DFT results

Calculations on double perovskite TaSmBa2O6 [I4/m, #87] with r2SCAN, of the electrons alone, at long wavelengths yield a n of 2.076 and an optical anisotropy Δn of 0.022.
With r2SCAN, of the electrons alone, at long wavelengths, we obtain for TlHCO2 [Pnna, #52] a n of 1.813 and an optical anisotropy Δn of 0.067.
Calculations on Cs2AgScF6 [Fm-3m] with r2SCAN, of the electrons alone, at long wavelengths yield a n of 1.584 and an optical anisotropy Δn of 0.000.
With r2SCAN, of the electrons alone, at long wavelengths, we obtain for Hf3HF11 [P1, #1] a n of 1.676 and an optical anisotropy Δn of 0.125.
With r2SCAN, of the electrons alone, at long wavelengths, we obtain for Tl3GaF6 (thallium gallium fluoride) [Fm-3m, #225] a n of 1.780 and an optical anisotropy Δn of 0.000.
With r2SCAN, of the electrons alone, at long wavelengths, we obtain for GeSi2O6 [C2, #5] a n of 1.595 and an optical anisotropy Δn of 0.018.
With r2SCAN, of the electrons alone, at long wavelengths, we obtain for KInC2O6 [Pbcn, #60] a n of 1.634 and an optical anisotropy Δn of 0.143.
Calculations on Li4BH10N3 [I213, #199] with r2SCAN, of the electrons alone, at long wavelengths yield a n of 1.592 and an optical anisotropy Δn of 0.000.